Simulation summary

* isolated neutral Ti–In diatomic system, most stable electronic state found within the spin-unrestricted approach: scalar-relativistic r2SCAN (remark: spin-contaminated, so the true ground state's may differ) N↑ − N↓ at 0.25 Å separation 1, N↑ − N↓ at 1.8 Å separation 3
* amorphous Ga-Zn-O with Ga:Zn = 1:1, Zn atom (bonded to 4 O at 1.92 to 2.05 Å) (the lower in coupling of 2 such), quenched, defect-free, sample ID 1: r2SCAN with semicore states (remark: such values missed their lab check; a learned potential made the glass) ⁶⁷Zn NMR quadrupolar coupling parameter C_Q -20.5 MHz